First-principles data

compound  space group  theory  remark  computed VBM–CBM gap [eV]
SnSi2Ge3  Pmn21  HSE06@PBE  doubtful: the step to a band edge, which was taken from another method's bands, may not hold here  0.83